- Ti₃AuZn₂ [P4/mmm, #123]: r2SCAN mean Bader basin volume (Ti) 11.9 Å³, mean Bader basin volume (Au) 22.1 Å³, mean Bader basin volume (Zn) 18.8 Å³
- Al6(BO3)5F3 [P63/m]: r2SCAN mean Bader basin volume (Al) 3.2 Å³, mean Bader basin volume (B) 1.5 Å³, mean Bader basin volume (O) 13.2 Å³, mean Bader basin volume (F) 11.7 Å³
- Rb₂Gd₄Ag₄S₉ [C2/m, #12]: r2SCAN mean Bader basin volume (Rb) 27.2 Å³, mean Bader basin volume (Ag) 20.3 Å³, mean Bader basin volume (Gd) 16.9 Å³, mean Bader basin volume (S) 28.9 Å³
- Ca₂Ir₂GaGe₃ [Cm, #8]: r2SCAN mean Bader basin volume (Ca) 13.3 Å³, mean Bader basin volume (Ir) 23.9 Å³, mean Bader basin volume (Ga) 18.0 Å³, mean Bader basin volume (Ge) 19.7 Å³
- Sc₄NiZnGa₂ [R3̄m, #166]: r2SCAN mean Bader basin volume (Sc) 11.8 Å³, mean Bader basin volume (Ni) 22.6 Å³, mean Bader basin volume (Zn) 21.9 Å³, mean Bader basin volume (Ga) 25.5 Å³
- BaAg₂SnSe₄ [I222, #23]: r²SCAN+rVV10 mean Bader basin volume (Ag) 22.6 Å³, mean Bader basin volume (Ba) 27.6 Å³, mean Bader basin volume (Sn) 19.7 Å³, mean Bader basin volume (Se) 32.4 Å³
- Ba3Sr3AgZn2 [P-62m]: r2SCAN mean Bader basin volume (Ba) 38.0 Å³, mean Bader basin volume (Sr) 29.1 Å³, mean Bader basin volume (Ag) 58.8 Å³, mean Bader basin volume (Zn) 53.3 Å³
- La12Ni2Ir5 [C2/m]: r2SCAN mean Bader basin volume (La) 26.4 Å³, mean Bader basin volume (Ni) 24.9 Å³, mean Bader basin volume (Ir) 37.5 Å³
- Li₂B₃O₄F₃ [P2₁2₁2₁, #19]: r2SCAN mean Bader basin volume (Li) 3.2 Å³, mean Bader basin volume (B) 1.3 Å³, mean Bader basin volume (O) 15.8 Å³, mean Bader basin volume (F) 16.2 Å³
- Y2Pd5Cu5 [Pmmm]: r2SCAN mean Bader basin volume (Y) 15.9 Å³, mean Bader basin volume (Pd) 19.1 Å³, mean Bader basin volume (Cu) 13.3 Å³
- TiFeCoGe [F4̄3m, #216]: r2SCAN mean Bader basin volume (Ti) 9.1 Å³, mean Bader basin volume (Fe) 12.4 Å³, mean Bader basin volume (Co) 12.6 Å³, mean Bader basin volume (Ge) 14.7 Å³
- Ca₂Pd₄Sb₃ [Cmce, #64]: r2SCAN mean Bader basin volume (Ca) 14.2 Å³, mean Bader basin volume (Pd) 21.7 Å³, mean Bader basin volume (Sb) 24.5 Å³
- Cu₂MgTiS₄ [I4̄2m, #121]: r2SCAN mean Bader basin volume (Cu) 13.8 Å³, mean Bader basin volume (Mg) 6.3 Å³, mean Bader basin volume (Ti) 10.5 Å³, mean Bader basin volume (S) 28.0 Å³
- Ta4Rh5As5 [I-4]: r2SCAN mean Bader basin volume (Ta) 14.4 Å³, mean Bader basin volume (Rh) 19.1 Å³, mean Bader basin volume (As) 21.1 Å³
- Hf₂Mo₃Al₄ [Fmmm, #69]: r2SCAN mean Bader basin volume (Hf) 15.9 Å³, mean Bader basin volume (Mo) 19.9 Å³, mean Bader basin volume (Al) 16.1 Å³
- LiBaB₉O₁₅ [R3c, #161]: r2SCAN mean Bader basin volume (Li) 3.5 Å³, mean Bader basin volume (Ba) 25.2 Å³, mean Bader basin volume (B) 1.5 Å³, mean Bader basin volume (O) 16.5 Å³